DFT results

Se substituting for Zn in ZnMoO4 (space group P2/c) (1 in 4) was studied in BEEF-vdW (remark: doubtful: differences from other cells or methods may come from unequal k-meshes, smearings or other settings), where its largest local spin magnetic moment μ_spin equals 0.011 Bohr magnetons.